Formula  Space group  Method  Calculated energy gap including spin-orbit interaction [eV]
Sr10Cu5W4MoO30  I4/m  HSE06  3.13
AgInSn2  R3m  r2SCAN  0.00
La₂Ir₃GaGe₄  P-4m2, #115  r2SCAN  0.00
La₃Ir₂Si₄  C2/m, #12  r2SCAN  0.00